First-principles data

compound  symmetry  case  theory  result
monoclinic strontium lutetium aluminum germanide SrLuAl₄Ge₄  P2/m  +2.4% biaxial strain in the (001) plane, other dimensions held  WC  average DOS within approximately ±0.2 eV of the Fermi level 0.236 states/eV per atom
trigonal cadmium tin molybdenum oxide CdSnMoO₆  P312  -  PBE  V/N 13 Å3/atom